Computed values

Calculations on tetragonal AgLaTiO$_{4}$ [I4mm] with SevenNet-l3i5 (machine-learned potential) yield a bulk elastic modulus of 132 GPa.
In experiments on IrTe2 (P-3m1), the bulk modulus is 132 GPa. With PET-OMat-S (machine-learned potential), we obtain for orthorhombic IrTe$_{2}$ [Pnnm] a bulk elastic modulus of 97 GPa.
With PET-MAD-S 1.6 (machine-learned potential), we obtain for ScAlN2 [R-3m] a bulk elastic modulus of 219 GPa.
With rigid-ion Morse (force field), we obtain for Ba3Ti2SnO9 [Amm2] (remark: doubtful) a bulk elastic modulus of 160 GPa.
Calculations on CoMo2 [Fmmm] with MACE-MPA-0 (machine-learned potential) yield a bulk elastic modulus of 241 GPa.
When Sn (I41/amd) is measured, the bulk modulus is 52 GPa. With PW91, we obtain for cubic Sn [Fm-3m] a bulk elastic modulus of 47 GPa.
Calculations on hexagonal TaGe [P6$_{3}$/mmc] with revPBE yield a bulk elastic modulus of 110 GPa.
Calculations on HfTa3C4 [Pm-3m] with SevenNet-0 (machine-learned potential) yield a bulk elastic modulus of 318 GPa.
Calculations on cubic BaMoO$_{3}$ [Pm-3m] (keeping the BaPbO$_{3}$ lattice) with PBEsol yield a bulk elastic modulus of 68 GPa.
When BAs (cubic, F-43m) is measured, the bulk modulus is 148 GPa. Calculations on hexagonal BAs [P-6m2] with LDA yield a bulk elastic modulus of 64 GPa.
Calculations on trigonal InGa$_{4}$AlAs$_{6}$ [P3m1] with PET-OMat-S (machine-learned potential) yield a bulk elastic modulus of 57 GPa.
Calculations on NaKGeF6 [F-43m] with PET-MAD-S 1.6 (machine-learned potential) yield a bulk elastic modulus of 39 GPa.